Simulation summary

NiTiMoO6 (Pbcn) was studied in r2SCAN+U, where its volume equals 11 Å³ per atom. Within r2SCAN+rVV10, BeSb₂ (R3̄m, No. 166) is found to have a volume of 27 Å³ per atom. FeMn₂YSr₂O₉ (P3̄c1, No. 165) was studied in r2SCAN+U, where its volume equals 11 Å³ per atom. Within r2SCAN, Tl4SiO4 (I41/a) is found to have a volume of 23 Å³ per atom. Ga₂Pd₃O₆ (C2/m, No. 12) was studied in r2SCAN, where its volume equals 12 Å³ per atom. MoFeCaO₄ (Pmc2₁, No. 26) was studied in r2SCAN+U, where its volume equals 11 Å³ per atom. WY₂BaTe₆ (P3̄m1, No. 164) was studied in r2SCAN, where its volume equals 33 Å³ per atom. Within PBEsol, BePt₄Pd₆Co₄ (I4/mmm, No. 139) is found to have a volume of 13 Å³ per atom. Within r2SCAN+rVV10, Ni₂La₂Se₅ (C2, No. 5) is found to have a volume of 22 Å³ per atom. NiNbLa₆ (Pmma, No. 51) was studied in r2SCAN, where its volume equals 32 Å³ per atom. Within r2SCAN+rVV10, Sn₃Se₇ (P1̄, No. 2) is found to have a volume of 27 Å³ per atom. Within r2SCAN+rVV10, chalcopyrite cadmium germanium arsenide (I4̄2d, No. 122) is found to have a volume of 25 Å³ per atom. Within HSEsol, InScFr₂Cl₆ (Fm3̄m, No. 225) is found to have a volume of 33 Å³ per atom. WOSe (P312, No. 149) was studied in r2SCAN+rVV10, where its volume equals 16 Å³ per atom. Ga₂Ni₂Cr (Pmma, No. 51) was studied in r2SCAN, where its volume equals 13 Å³ per atom. Within r2SCAN, Sc₂LaGe₃ (P1̄, No. 2) is found to have a volume of 22 Å³ per atom. GaZnNi₃CoTi₂ (R3m, No. 160) was studied in r2SCAN, where its volume equals 12 Å³ per atom. ZrYAsS₅ (P2₁/c, No. 14) was studied in r2SCAN+rVV10, where its volume equals 21 Å³ per atom. Within r2SCAN+rVV10, NiGa2Sb3 (P3m1) is found to have a volume of 23 Å³ per atom. Within r2SCAN+rVV10, LiNaS (P6₃/mmc, No. 194) is found to have a volume of 17 Å³ per atom. Within r2SCAN, ScSrF₅ (C2/c, No. 15) is found to have a volume of 12 Å³ per atom. W4Al (R-3m) was studied in r2SCAN, where its volume equals 16 Å³ per atom. Within r2SCAN, InZrTaN4 (C2/m) is found to have a volume of 13 Å³ per atom. Ru₂RhO₆ (Cmmm, No. 65) was studied in r2SCAN, where its volume equals 10 Å³ per atom.